Calculated properties

Crystal & Space group & System & lab value & Theory & Remark & Result \\
\hline
edgarbaileyite (Hg$_{6}$Si$_{2}$O$_{7}$) & - & cadmium substitutional on mercury (site 2 of 2), 8.33% Cd & - & PBEsol+D3(BJ) & - & computed max. energy gap near E$_{F}$ 1.188 eV; computed energy gap between occupied and unoccupied states 1.188 eV \\
MoSSe & Cm & - & - & PET-OMat-S+D3(BJ) (machine-learned potential) & - & volume per atom 19 Å³/atom \\
Au-Ag compound AuAg$_{3}$ & - & thin (0001)-oriented layer, about 9 Å thick, with Mg for the outermost Ag & - & PBEsol & - & average nearest-neighbor distance 2.844 angstrom; thickness between the outermost atoms 7.193 angstrom; first-neighbor distance from a substitutional site to the film's host atoms 2.827 angstrom \\
ordered Hg$_{0.5}$Zn$_{0.5}$S & R3m & - & - & r²SCAN & - & unit cell dimension a 3.977 angstrom; unit cell dimension c 19.84 angstrom; ρ$_{calc}$ 6.050 g/cm3; average nearest-neighbor distance 2.387 angstrom; shortest nearest-neighbor distance 2.313 angstrom \\
(100) Si$_{2}$CGe surface & P$\bar{4}$m2 & 15.6 Å film & - & optB88-vdW & - & DOS within ~0.2 eV of E$_{F}$ 0.113 states/eV per atom \\
Na-Hg compound NaHg$_{2}$ & P6/mmm & (10$\bar{1}$1)-oriented surface, 10.7 Å film & bulk NaHg2 (hexagonal, P6/mmm): band gap 0 eV (a metal, no gap) & PBE & - & computed E$_{gap}$ 0.0 eV \\
bismuth ruthenium iron oxide (Bi$_{2}$RuFeO$_{6}$) & R3 & germanium substitutional on bismuth (site 2 of 2), 1 in 6 & - & r²SCAN & not the ground state; doubtful & DOS within ~0.4 eV of E$_{F}$ 0.428 states/eV per atom; spin polarization P close to the Fermi level -3.71 %; total magnetic moment per cell 12.81 μ_B; largest single-site spin moment (m$_{max}$) 3.757 μ_B \\
perovskite BaSnO$_{3}$ & - & indium substitutional on tin, 1 in 8 & - & PBEsol & - & substitution energy E$_{sub}$ 2.1 eV \\